MACE-MPA-0 (machine-learned potential) gives the (11-20) surface plane of Ba1 La1 N1 O1 (space group R3m, #160) (7.5 Å thick layer) a specific surface energy of 0.65 J m-2.